compound & symmetry & system & theory & remark & result \\
\hline
ordered KLiMg$_{0.5}$Zn$_{0.5}$Te$_{2}$ & Cm & - & PET-OMat-S+D3(BJ) (machine-learned potential) & - & shear modulus (Hill average) 14.56 GPa; Young's modulus (Hill average) 36.64 GPa; highest zone-centre vibration of the computed cell 354.8 cm⁻¹; energy of mixing from KLiZnTe2 and KLiMgTe2 in the P3m1 structure 2.464 meV/atom; Poisson's ratio (Hill average) 0.259; longitudinal speed of sound in a polycrystal 3.374 km/s \\
MnAlF5 & Immm & +0.8% biaxial strain in the (100) plane & DFT (r2SCAN) & without LO-TO splitting & highest zone-center phonon 693 cm-1 \\